At the r2SCAN shifted to the HSE06 gap level, SnLiFrF6 in P312, #149 shows a refractive index n (λ → ∞) of 1.43, an electronic dielectric constant of 2.04, an optical constant n at 589 nm of 1.43, a long-wavelength birefringence of 0.002, a birefringence at 589 nm of 0.002 and an Abbe number (νd) of 82.
According to DFT-r2SCAN, GaCuY2 in P21/m, #11 has a bulk modulus of 67.8 GPa.
At the DFT-HSE06 level, ordered Rb0.5K0.5HBr2 in I422, #97 shows a calculated energy gap of 5.73 eV.
According to DFT-r2SCAN, Sr2AgZnN in P21/m has a formation enthalpy of -0.44 eV atom⁻¹.
At the DFT-r2SCAN level, GdFe6Ga6 in Immm (remark: metallic, and in good metals electrons carry most of the heat) shows a ratio of bulk to shear moduli (K/G) of 1.78, a longitudinal wave velocity of 5.18 km/s, a shear-wave speed cs of 2.94 km/s, a vm of 3.26 km/s, a characteristic Debye temperature Θ of 400 K and a minimum phonon thermal conductivity of 1.0 W/m-K.
According to DFT-r2SCAN, Rh3ScAs2 in C2/m, #12 has a plasma frequency ωp of 2.06 eV, a √⟨v_F²⟩ of 2.88 ×10⁵ m/s, a ρλ of 36.9 ×10⁻¹⁶ Ω m², a minimum unscreened plasma frequency of 0.97 eV, an ωp,max of 2.43 eV and a best-axis ρλ of 25.7 ×10⁻¹⁶ Ω m².
According to DFT-r2SCAN, VRuB in P-62m has a real part of the dielectric constant at a wavelength of 633 nm of 21 and an ε″(633 nm) of 29.
According to r2SCAN+U, Ca2MnRhO6 in P21/m has a density of electronic states at εF of 0.35 per eV per atom.
According to r2SCAN+rVV10, Sc4PI5 in C2/m, #12 has a ρ × λ (worst axis) of 433 ×10⁻¹⁶ Ω m².
At the r2SCAN+U level, KNi(SO4)F in Pna21 shows an E(VB) − E(VB−1) in the spin channel of the valence-band maximum of 0.00 eV.
According to DFT-r2SCAN, Ta2La3As2N4 in I4/mmm, #139 has an ε2^inter(0.5 eV) of 0.69, an ε2^inter(0.75 eV) of 0.64, an ε2^inter(1 eV) of 1.7, an ε2^inter(1.25 eV) of 4.7, an ε2^inter(1.5 eV) of 4.6 and an ε2^inter(2 eV) of 14.
At the r2SCAN+rVV10 level, BaBe2Cl6 in C2/c shows a hull distance of 68 meV per atom, a cohesive energy of 4.07 eV atom⁻¹ and a ρ_calc of 2.69 g/cm^3.
According to DFT-r2SCAN, AlZnPd2Ca2 in Ibam, #72 has a density of electronic states at εF of 0.51 per eV per atom.
At the DFT-HSE06 level, Ti2Mn3LiO10 in P1, #1 shows a calculated smallest direct gap of 3.49 eV.
According to DFT-r2SCAN, Al3RhV12 in Pmmm, #47 has a magnetic moment of 0.00 μ_B/atom.
At the DFT-r2SCAN level, Y2Ni3IrGa4 in P-4m2 shows a dNN(Ni–Ga) of 2.33 Å, a dNN(Ir–Ga) of 2.44 Å and a dNN(Y–Ga) of 3.09 Å.
According to r2SCAN+rVV10, Li2CuI4 in P-42m has an average volume per atom of 33.2 Å³ per atom.
At the DFT-r2SCAN level, Ce3AsS5Cl2 in Cc, #9 shows a magnetic moment of 0.27 μ_B/atom.
At the r2SCAN+rVV10 level, Cs2NaRhI6 in Fm-3m shows a highest zero-field quadrupole resonance frequency of the I nuclei of 301 MHz.
According to DFT-r2SCAN, Mg5Pd in Cmmm has a volume-normalised absorption cross-section of a small spherical particle in water over 400–700 nm of 10 μm²/μm³ and a volume-normalised absorption cross-section of a small spherical particle in water over 700–1350 nm of 4.2 μm²/μm³.
According to DFT-HSE06, AmCl4 in P-1, #2 has a calculated energy gap of 2.68 eV.
According to r2SCAN+rVV10, Rb3InNp2S6 in C2/m has a Js of 0.28 T.
According to DFT-r2SCAN, YCo2GeC in Cmcm has a second-order elastic constant C11 of 264 GPa, a second-order elastic constant C12 of 90.0 GPa, a second-order elastic constant C13 of 111 GPa, a second-order elastic constant C22 of 279 GPa, a second-order elastic constant C23 of 65.6 GPa and a second-order elastic constant C33 of 296 GPa.
According to DFT-r2SCAN, RhScP in Pnma, #62 has a volume-normalised absorption cross-section of a small spherical particle in water over 400–700 nm of 12 μm²/μm³ and a volume-normalised absorption cross-section of a small spherical particle in water over 700–1350 nm of 4.8 μm²/μm³.